DFT results

- non-crystalline Ti$_{0.61}$Pb$_{0.39}$O$_{1.61}$: r²SCAN with HSE06's shift (remark: a learned potential made the glass) calculated Tauc gap energy E$_{T}$ 3.67 eV, refractive index n at λ = 633 nm 2.356
- non-crystalline HfZrAlSiO$_{x}$N$_{y}$ (Hf:Zr:Al:Si = 68:17:10:5, O:N = 80:20): r²SCAN with HSE06's shift (remark: a learned potential made the glass) calculated Tauc gap energy E$_{T}$ 4.05 eV, refractive index n at λ = 633 nm 2.194
- amorphous La89Si11 oxynitride with 42% N: r²SCAN with HSE06's shift (remark: a learned potential made the glass) calculated Tauc gap energy E$_{T}$ 2.95 eV, refractive index n at λ = 633 nm 2.369
- non-crystalline Sb$_{0.41}$Se$_{0.59}$: r²SCAN with HSE06's shift (remark: a learned potential made the glass; this method failed a lab check: Tauc gap, between like materials) calculated Tauc gap energy E$_{T}$ 1.35 eV
- non-crystalline Al$_{0.56}$Zr$_{0.39}$Ta$_{0.05}$O$_{1.745}$: r²SCAN with HSE06's shift (remark: a learned potential made the glass) calculated Tauc gap energy E$_{T}$ 5.20 eV, refractive index n at λ = 633 nm 1.949
- non-crystalline AlSrO$_{x}$N$_{y}$ (Al:Sr = 54:46, O:N = 79:21): r²SCAN with HSE06's shift (remark: a learned potential made the glass) calculated Tauc gap energy E$_{T}$ 3.80 eV, refractive index n at λ = 633 nm 1.813
- non-crystalline Zr$_{0.64}$Ti$_{0.08}$Nb$_{0.06}$Te$_{0.22}$O$_{2.03}$: r²SCAN with HSE06's shift (remark: a learned potential made the glass) calculated Tauc gap energy E$_{T}$ 4.06 eV, refractive index n at λ = 633 nm 2.174
- a-Ge-Te-S-Se (24 at.% Te, 18 at.% S and 14 at.% Se, balance Ge): r²SCAN with HSE06's shift (remark: a learned potential made the glass; this method failed a lab check: Tauc gap, between like materials) calculated Tauc gap energy E$_{T}$ 0.828 eV
- amorphous As23Sb23Ge14S40: r²SCAN with HSE06's shift (remark: a learned potential made the glass; this method failed a lab check: Tauc gap, between like materials) calculated Tauc gap energy E$_{T}$ 1.19 eV
- amorphous Si93Al7 oxynitride with 61% N: r²SCAN with HSE06's shift (remark: a learned potential made the glass) calculated Tauc gap energy E$_{T}$ 4.83 eV, refractive index n at λ = 633 nm 1.857
- non-crystalline Sn$_{0.58}$Zn$_{0.22}$In$_{0.2}$O$_{1.68}$: r²SCAN with HSE06's shift (remark: a learned potential made the glass) calculated Tauc gap energy E$_{T}$ 2.11 eV, refractive index n at λ = 633 nm 2.087
- non-crystalline La$_{0.76}$Al$_{0.12}$Si$_{0.12}$O$_{1.56}$: r²SCAN with HSE06's shift (remark: a learned potential made the glass) calculated Tauc gap energy E$_{T}$ 5.28 eV, refractive index n at λ = 633 nm 1.988
- non-crystalline Si$_{0.87}$Zr$_{0.13}$O$_{2}$: r²SCAN with HSE06's shift (remark: a learned potential made the glass) calculated Tauc gap energy E$_{T}$ 6.39 eV, refractive index n at λ = 633 nm 1.527
- non-crystalline Al$_{0.57}$Si$_{0.36}$Ca$_{0.07}$O$_{1.645}$: r²SCAN with HSE06's shift (remark: a learned potential made the glass) calculated Tauc gap energy E$_{T}$ 6.21 eV, refractive index n at λ = 633 nm 1.576
- non-crystalline SiBaAlBO$_{x}$N$_{y}$ (Si:Ba:Al:B = 84:6:5:5, O:N = 20:80): r²SCAN with HSE06's shift (remark: a learned potential made the glass) calculated Tauc gap energy E$_{T}$ 4.60 eV, refractive index n at λ = 633 nm 1.935
- Si0.36B0.35Al0.29Ox glass: r²SCAN with HSE06's shift (remark: a learned potential made the glass) calculated Tauc gap energy E$_{T}$ 7.01 eV, refractive index n at λ = 633 nm 1.517
- non-crystalline BAlSiO$_{x}$N$_{y}$ (B:Al:Si = 47:33:20, O:N = 55:45): r²SCAN with HSE06's shift (remark: a learned potential made the glass) calculated Tauc gap energy E$_{T}$ 5.04 eV, refractive index n at λ = 633 nm 1.740
- non-crystalline In$_{0.19}$Sb$_{0.33}$Te$_{0.48}$: r²SCAN with HSE06's shift (remark: a learned potential made the glass; this method failed a lab check: Tauc gap, between like materials) calculated Tauc gap energy E$_{T}$ 0.510 eV
- amorphous Si57B17Al14Ti12 oxide: r²SCAN with HSE06's shift (remark: a learned potential made the glass) calculated Tauc gap energy E$_{T}$ 5.06 eV, refractive index n at λ = 633 nm 1.538
- non-crystalline Ge$_{0.18}$Si$_{0.2}$Te$_{0.62}$: r²SCAN with HSE06's shift (remark: a learned potential made the glass; this method failed a lab check: Tauc gap, between like materials) calculated Tauc gap energy E$_{T}$ 0.820 eV
- non-crystalline HfAlZrO$_{x}$N$_{y}$ (Hf:Al:Zr = 70:22:8, O:N = 70:30): r²SCAN with HSE06's shift (remark: a learned potential made the glass) calculated Tauc gap energy E$_{T}$ 3.59 eV, refractive index n at λ = 633 nm 2.272
- non-crystalline SiAlO$_{x}$N$_{y}$ (Si:Al = 71:29, O:N = 61:39): r²SCAN with HSE06's shift (remark: a learned potential made the glass) calculated Tauc gap energy E$_{T}$ 5.29 eV, refractive index n at λ = 633 nm 1.742
- non-crystalline Sn$_{0.55}$In$_{0.23}$Zn$_{0.13}$Hf$_{0.09}$O$_{1.755}$: r²SCAN with HSE06's shift (remark: a learned potential made the glass) calculated Tauc gap energy E$_{T}$ 2.43 eV, refractive index n at λ = 633 nm 2.065
- non-crystalline Al$_{0.41}$Si$_{0.26}$Mg$_{0.19}$Sr$_{0.14}$O$_{1.465}$: r²SCAN with HSE06's shift (remark: a learned potential made the glass) calculated Tauc gap energy E$_{T}$ 5.64 eV, refractive index n at λ = 633 nm 1.626
- non-crystalline Hf$_{0.33}$La$_{0.28}$Nb$_{0.22}$Sr$_{0.17}$O$_{1.8}$: r²SCAN with HSE06's shift (remark: a learned potential made the glass) calculated Tauc gap energy E$_{T}$ 4.80 eV, refractive index n at λ = 633 nm 2.047
- non-crystalline Sn$_{0.73}$Al$_{0.27}$O$_{1.865}$: r²SCAN with HSE06's shift (remark: a learned potential made the glass) calculated Tauc gap energy E$_{T}$ 2.66 eV, refractive index n at λ = 633 nm 1.986
- amorphous Hf61Si17Nb15Ta7 oxide: r²SCAN with HSE06's shift (remark: a learned potential made the glass) calculated Tauc gap energy E$_{T}$ 4.49 eV, refractive index n at λ = 633 nm 2.029
- non-crystalline Ta$_{0.6}$Zr$_{0.4}$O$_{2.3}$: r²SCAN with HSE06's shift (remark: a learned potential made the glass) calculated Tauc gap energy E$_{T}$ 4.76 eV, refractive index n at λ = 633 nm 2.128
- non-crystalline Al$_{0.39}$Zr$_{0.39}$Ga$_{0.17}$Ti$_{0.05}$O$_{1.72}$: r²SCAN with HSE06's shift (remark: a learned potential made the glass) calculated Tauc gap energy E$_{T}$ 4.83 eV, refractive index n at λ = 633 nm 1.968
- non-crystalline Zr$_{0.79}$Hf$_{0.21}$O$_{x}$: r²SCAN with HSE06's shift (remark: a learned potential made the glass) calculated Tauc gap energy E$_{T}$ 5.06 eV, refractive index n at λ = 633 nm 2.178
- amorphous Hf74Y15Ti11 oxide: r²SCAN with HSE06's shift (remark: a learned potential made the glass) calculated Tauc gap energy E$_{T}$ 4.33 eV, refractive index n at λ = 633 nm 2.110
- amorphous Hf94Si6 oxynitride with 32% N: r²SCAN with HSE06's shift (remark: a learned potential made the glass) calculated Tauc gap energy E$_{T}$ 3.78 eV, refractive index n at λ = 633 nm 2.288